DFT results

With r2SCAN, we obtain for an In atom (bonded to 7 O; to 6 O without the defect; 3.48 Å from the defect) at an O vacancy holding one H (charge -1; as H on metal; the missing O was bonded to 1 In and 2 Zn; nearest metals Zn at 1.9 Å, Zn at 2.2 Å, In at 2.4 Å, In at 2.8 Å and Zn at 3.1 Å) in In-Ga-Zn oxide (amorphous, 2:1:3 metal atomic ratio) (remark: such values missed their lab check, which had only other elements; a learned potential made the glass; it may ionize in a larger cell; metals trap two of the electrons, and in HSE06 such forms are almost never as stable as charge +1) a C_Q (e²qQ/h) of ¹¹⁵In of 199 MHz and an EFG asymmetry parameter η of 0.73. Calculations on e + CH → C+ + H- + e (ion-pair production, gas phase) with B2GP-PLYP-D3(BJ)//ωB97X-D3(BJ) (remark: not checked against measurements) yield a thermodynamic threshold energy at 0 K of 14.17 eV.